Calculated properties

With AM05, we obtain for the (001) surface of PdBiSb (space group P-1) (6.3 Å film) a surface energy σ of 0.4 J/m².
With DFT (PBE), we obtain for GePd3PtSi3 (space group Pm) a cell volume per atom of 16 Å³/atom.